Calculated properties

PET-OMAD-S (machine-learned potential) predicts that GeSc2Se2Te2 (Pmm2) has a lowest optical phonon at the zone centre (negative if imaginary) of -82.21 cm⁻¹.